DFT results

formula  space group  method  result
Mo3GdBaKO12  Cc  r²SCAN+U  lowest optical phonon frequency ω_opt(Γ) 60 cm⁻¹
ZnBaO2  P3121  r²SCAN+rVV10  lowest optical phonon frequency ω_opt(Γ) 78 cm⁻¹; highest zone-centre vibrational frequency including the LO shift 640 cm⁻¹
Cd2O3H2  P-3m1  r²SCAN+D4  lowest optical phonon frequency ω_opt(Γ) 72 cm⁻¹; highest zone-centre vibrational frequency including the LO shift 3812 cm⁻¹; out-of-plane static dielectric constant 5.89
AsTeS2  P1  r²SCAN+D4  lowest optical phonon frequency ω_opt(Γ) 35 cm⁻¹; highest zone-centre vibrational frequency including the LO shift 381 cm⁻¹; out-of-plane static dielectric constant 6.19